{"formula": "Ni5SiSe2", "sg": "I4/mmm", "xc": "r2SCAN", "DOS within ~0.2 eV of EF [states/eV per atom]": 0.529}
{"formula": "Ga3In", "sg": "P4mm", "xc": "PBEsol+D3", "DOS within ~0.4 eV of EF [states/eV per atom]": 0.383}